Calculated properties

We ran rev-vdW-DF2//r2SCAN+rVV10 on Hf(NEtMe)4 adsorbed on dried amorphous SiO2, with strained, exposed Si and 1.4 free OH per nm² (coverage 0.69 per nm², intact) (remark: the same calculation in r2SCAN+rVV10 missed its lab check; one small patch, and a learned potential made the glass; the surface is metastable, as it has a lower form; at best metastable, as a reacted form is lower in r2SCAN+rVV10) and found that its adsorption energy (negative if bound) is -1.63 eV.